According to ωB97X-D3(BJ), the gas-phase protolysis Ti(N(CH3)2)4 + NH3 → Ti(N(CH3)2)3(NH2) + HN(CH3)2 has an entropy of reaction at 298 K and 1 bar of 37.8 J/(mol K) and a ZPE contribution to the enthalpy of reaction of 3.3 kJ/mol. According to transition-state theory on HSE06-D3(BJ)//r2SCAN+rVV10, HfCl4 adsorbed on a full inhibitor layer of aniline (bound by aniline + OH* → C6H6N* + H2O; 4.5 per nm²) on OH-terminated amorphous Al2O3 (7.2 OH nm⁻²) (1.11 nm² cell, gas at 10 Pa) (remark: not checked against measurements; one patch of a glass that a learned potential made; the slab has a lower form; with estimated vibrations) has a common logarithm of the fraction of sites occupied by the intact molecule at equilibrium at 250 °C, disregarding reactions of -9.2. At the PBEsol + non-self-consistent spin-orbit coupling on rescaled r2SCAN geometries level, W (Im-3m) (remark: not checked against measurements) shows a bulk Sharvin conductance per unit area in the [10-1] direction at 300 K of 0.824 ×10¹⁵ S/m². According to r2SCAN+rVV10, an O atom (bonded to 2 H, and to Ga of the surface; donating an H bond to O) of intact adsorbed H2O on amorphous InGaZnO4 with a surface OH density of 6.9 nm⁻² (coverage 0.86 per nm²) (remark: one small patch, and a learned potential made the glass; the surface is metastable, as it has a lower form) has a length of the shortest oxygen–hydrogen bond of 0.97 Å, a distance from O to its farthest bonded H neighbor of 1.00 Å, an oxygen–gallium bond distance to the surface of 2.19 Å, a H-to-acceptor separation in the H bond donated to oxygen of 1.62 Å and a vertical position with respect to the top non-H surface atom prior to adsorption of -1.5 Å. At the ωB97M-V//ωB97X-D3(BJ) level, the gas-phase dissociative ionization e⁻ + AlMe3(NMe3) → AlMe3 + NMe3⁺ + 2 e⁻ (remark: not checked against measurements) shows a thermochemical threshold at 0 K of 8.90 eV. At the r2SCAN meta-GGA level, Ga-site Al with added H close to the a-Al2O3/a-InGaZnO4 interface (6.3 Å into the amorphous InGaZnO4 from interface 1) (remark: one site in one model; includes a wider rearrangement of the stack; not checked against measurements) shows an Eb (positive if bound) vs. interstitial H 4.7 Å into amorphous InGaZnO4, EF at the valence band maximum of amorphous InGaZnO4 of -0.08 eV, an E_bind (> 0 if bound) relative to interstitial H 4.7 Å into amorphous InGaZnO4, EF at mid-gap (a-InGaZnO4) of -0.08 eV and an Eb(H) referenced to H interstitial 4.7 Å inside a-InGaZnO4, bound > 0, EF = EC of a-InGaZnO4 of -0.08 eV. At the HSE06-D3(BJ)//r2SCAN+rVV10 level, the reaction O-H* + HfCp(NMe2)3 → O-Hf(C5H5)(NMe2)2* + HNMe2 (HfCp(NMe2)3 = (cyclopentadienyl)tris(dimethylamido)hafnium) at a full inhibitor layer of acetic acid (bound by AcOH + OH* → C2H3O2* + H2O; 3.4 per nm²), less one molecule per cell, on OH-terminated amorphous SiO2 (4.1 OH nm⁻²) (1.45 nm² cell) (remark: not checked against measurements; from a constrained structure, not a true saddle; one patch of a glass that a learned potential made; the slab has a lower form) shows a transition-state energy relative to the separated reactants of -0.36 eV, a ΔE‡ (from the adsorbed state) of 0.61 eV and a shift of the transition-state energy by the inhibitor, inhibited less uninhibited surface, each at its best site of 1.31 eV. According to PBEsol on rescaled r2SCAN geometries, a free-standing [110] nanowire (d = 0.42 nm) of CoSi (P213) (8 atoms per repeat, as Co4Si4, 300 K, current along the wire) (remark: not checked against measurements; partly reconstructed from the ideal cut) has a G_ball of 0.585 G₀, a specific ballistic conductance Gb/A of 0.333 ×10¹⁵ S/m², a per-area ballistic conductance ratio (G/A)/(G/A)_bulk of 4.38, a conductivity normalised by its bulk value at the same constant τ of 4.38 and a percentage of ballistic conductance carried by majority-spin electrons of 78 %.